First-principles data

When MoH (space group #131) is calculated with PBEsol, the theoretical density is 8.710 g/cc, the average nearest-neighbor distance is 1.818 Å, the a-axis length is 2.934 Å, the unit-cell edge length c is 4.295 Å and the mean distance between the molybdenum site and the 4 closest atoms is 1.818 Å.

We ran PBE+SOC on MoW₂ (space group #139) (in the NbW₂ lattice) and found that its density of states N(E) averaged over approximately E_F ± 0.2 eV is 0.507 states/eV per atom and its average electron speed at the Fermi level is 6.816 10⁵ m/s.

When Al₂Sc₅N₇ (space group #119) is calculated with PW91, the calculated electronic band gap is 1.92 eV.

We ran PW91 on Sr₂HfPbO₆ (space group #87) and found that its volume is 14.7 Å³/atom.